First-principles data

tetragonal CuAu₂TiSe₄ (P4̄2m) / r2SCAN+rVV10 / mass density 6.89 g/cm^3 / decomposition energy ΔEd (compound minus competing phases) 107 meV/atom / cohesive energy (E_coh) 3.89 eV atom⁻¹ / density of states at the Fermi level 0.84 per eV per atom
monoclinic Ba₃RhSe₅ (P2₁/c) / DFT-r2SCAN / mass density 5.37 g/cm^3 / decomposition energy ΔEd (compound minus competing phases) 44 meV/atom / cohesive energy (E_coh) 4.41 eV atom⁻¹ / density of states at the Fermi level 0.16 per eV per atom
trigonal YCu₃O₆ (P3̄m1) / DFT-r2SCAN / mass density 5.31 g/cm^3 / decomposition energy ΔEd (compound minus competing phases) 132 meV/atom / cohesive energy (E_coh) 4.65 eV atom⁻¹
triclinic BaSnMoO₆ (P1̄), treated as non-magnetic / DFT-r2SCAN / mass density 5.54 g/cm^3 / cohesive energy (E_coh) 5.48 eV atom⁻¹